DFT results

| crystal | system | functional | remark | energy of the reaction-path end point relative to the neutral site and HF at infinite separation [eV] |
|---|---|---|---|---|
| near-interface oxygen vacancy in a-Al2O3/a-SiO2 | 6.1 Å into the amorphous SiO2 from interface 1, total charge 0, reaction: among the atoms of Si-Si + HF, a step that breaks F-H and forms Si-H and Si-F | HSE06 | one path at one site in one model; may include a change elsewhere in the stack; not checked against measurements | -4.22 |